{"compound": "dissociative attachment process e + OsI₄ → I + OsI₃⁻ in the gas phase", "method": "ωB97M-V//ωB97X-D3(BJ)", "remark": "not checked against measurements; unsure, as CCSD(T) disagrees", "reaction threshold energy from thermochemistry at 0 K [eV]": -1.50}
{"compound": "gas-phase dissociative ionization e⁻ + AsH2Ph → AsH2⁺ + Ph + 2 e⁻", "method": "ωB97M-V//ωB97X-D3(BJ)", "remark": "not checked against measurements", "reaction threshold energy from thermochemistry at 0 K [eV]": 12.41}
{"compound": "the gas-phase dissociative electron attachment e⁻ + BH2(SiMe3) → BH2⁻ + SiMe3", "method": "B2GP-PLYP-D3(BJ)//ωB97X-D3(BJ)", "remark": "not checked against measurements; a ground state's spin is unsure", "reaction threshold energy from thermochemistry at 0 K [eV]": 3.47}
{"compound": "gas-phase dissociative ionization e⁻ + tBu-amd → (CH3)3CNCNC(CH3)3⁺ + CH3 + 2 e⁻", "system": "parent molecule: the neutral radical of the N,N'-di-tert-butylacetamidinato ligand", "method": "B2GP-PLYP-D3(BJ)//ωB97X-D3(BJ)", "remark": "not checked against measurements", "reaction threshold energy from thermochemistry at 0 K [eV]": 8.61}